First-principles data

[r2SCAN] Bi2S3, sheet, +1% biaxial strain in its plane: hole mass (harmonic mean over directions) = 1.526 m_e, energy relative to the unstrained cell = 0.884 meV/atom, mean in-plane stress, positive in tension = 0.355 N/m
[PBE] HfVO4 in P-4m2, no. 115: volume = 10.4 Å³ per atom
[r2SCAN] B1 LiCl, +1% biaxial strain in the (111) plane: calculated smallest direct gap = 7.233 eV; vs experiment: unstrained LiCl (rock salt, Fm-3m): band gap 9.4 eV (mostly low-temperature values)
[LDA] ZnSnSeTe in P-6m2, no. 187 (remark: doubtful: it relaxed to a cell whose proportions differ from the given one's by over 8%): formation energy = -0.05 eV per atom
[PBEsol] MgZn4S5 in R3m, no. 160, -1.2% uniaxial strain along [11-20]: volume = 19.8 Å³ per atom
[PBE+D3(BJ)] In8TeSSe6 in R3m, -2% biaxial strain in the (0001) plane: electron effective mass = 0.10 electron masses
[rev-vdW-DF2] MnHfO2Br2 in Pmm2, no. 25, +3.6% uniaxial strain along [010]: largest spin moment on one atom = 4.354 μB, energy relative to the unstrained cell = 10.79 meV/atom, uniaxial stress, positive in tension = 4.777 GPa
[PET-OMat-S (machine-learned potential)] HfTiN in Pmn2_1, no. 31, +0.8% uniaxial strain along [010]: volume = 14.0 Å³ per atom
[PBEsol] Pt2Ni2GeSi3 in Pm, no. 6, +1.5% uniaxial strain along [010]: longest distance from Ge to its first shell of neighbours = 2.835 Å, mean transverse strain = -0.555 %
[PBE] rutile TiO2 in P4_2/mnm, no. 136, -1.5% biaxial strain in the (001) plane: energy relative to the unstrained cell = 5.197 meV/atom, mean in-plane stress, positive in tension = -5.446 GPa
[HSE06@PBE] Ge3S2Se in P-3m1, no. 164 (remark: doubtful: the step to a band edge, which was taken from another method's bands, may not hold here): calculated band gap = 0.00 eV
[r2SCAN] L21 TmCu2In: magnetic moment = 0.42 μB per atom
[rigid-ion Morse (force field)] ZrTiO4 in P21212, -1.5% biaxial strain in the (010) plane: volume = 11.3 Å³ per atom
[PBE] Al3P2As in I-4m2, no. 119: hole mass (harmonic mean over directions) = 0.313 m_e, shear modulus (Hill average) = 45.86 GPa, Young's modulus (Hill average) = 114.6 GPa, elastic constant C11 = 146.1 GPa, elastic constant C12 = 28.08 GPa
[PBEsol] Zn3PAs in Pmm2, no. 25, on the lattice of Zn3PSb: mean distance to the nearest neighbour = 2.520 Å, mean distance from the As site to its 6 nearest neighbours = 2.608 Å
[LDA] NbMoRuCo in Pmmm, no. 47, -1.2% biaxial strain in the (001) plane: density of states within about 0.2 eV of the Fermi level = 1.053 states/eV per atom, mean Fermi velocity = 4.401 10⁵ m/s
[PBEsol] In2Ga4AlAs7 in Imm2, no. 44 (remark: doubtful: the gap is so narrow that the bands may be inverted): electron effective mass = 0.02 electron masses
[HSE06+SOC] ZrSSe, two-dimensional crystal (remark: doubtful): electron affinity = 4.93 eV
[LDA] ZrPtSe3Te, two-dimensional crystal, +2% biaxial strain in its plane: energy relative to the unstrained cell = 6.589 meV/atom, mean in-plane stress, positive in tension = 1.412 N/m
[PET-MAD-S 1.6 (machine-learned potential)] AuCuSn2 in P-3m1, no. 164, -1.5% uniaxial strain along [1-100]: volume = 20.6 Å³ per atom
[PBE0@PBE] Ga3Te2Se, two-dimensional crystal, +1.5% biaxial strain in its plane (remark: doubtful): electron affinity = 3.39 eV
[MACE-MPA-0 (machine-learned potential)] Li2ScYS4 in C2/m, no. 12: formation energy = -1.81 eV per atom
[LDA] Sr2FeSnO6 in P4/mmm, no. 123: largest spin moment on one atom = 2.828 μB
[PBEsol] ω-Ti: elastic Debye temperature = 475.2 K; vs experiment: Ti (P63/mmc): Debye temperature 430 K (approximate)